Calculated properties

InAl2NP2 (space group Imm2) by MACE-MPA-0 (machine-learned potential) => isotropic shear modulus μ (Hill approximation) 40.14 GPa, aggregate Young's modulus Y (VRH) 106.2 GPa, Poisson's ratio from the Hill-averaged bulk and shear moduli 0.323, speed of sound (longitudinal, polycrystalline) 6.456 km/s, transverse elastic wave velocity in the polycrystal 3.304 km/s, Debye temperature from elastic constants 417.2 K
2H-MoS2 (space group P63/mmc), Na substituting for Mo, 1 in 18 by B3LYP (remark: doubtful: the step to a band edge, which was taken from another method's bands, may not hold here) => theoretical energy gap between occupied and unoccupied states 0.000 eV
beta-H3Fe2O3Cl, Cu on the Fe site (Cu_Fe) (4-fold site), 1 in 8 by PBEsol => energy of substitution 0.01 eV
Pd2Se3, neutral Pd-on-Se antisite (Pd_Se) (3-fold site) in a sheet, 20-atom cell by HISS => ionization potential 5.90 eV
Ti5NbZn6 (space group Immm), (001) surface, 11.9 Å film by r²SCAN (remark: doubtful) => surface energy 1.78 J m-2
Cs2NaNbOF5 (space group I4mm), V substituting for Nb, 1 in 4 by r²SCAN => energy of substitution -2.13 eV
ordered Mg0.5Zn0.5Pd (space group P4/mmm) by PET-OMat-S (machine-learned potential) => K0 116 GPa
SrAgCrTe3 (001) surface (space group P2_1/m), 9.4 Å film by PBEsol (remark: doubtful) => workfunction 4.97 eV